r2SCAN shifted to the HSE06 gap gives Cs₃BiSb₂O₆ (P-3m1) a calculated absorption onset energy minus bandgap of 0.03 eV, an absorption threshold for vertical transitions at α = 10 μm⁻¹ of 3.40 eV, an α_dir(589 nm) of 0.00 per μm and a limiting efficiency of a 0.5-micrometre-thick solar cell based on the direct absorption spectrum of 15.3 %.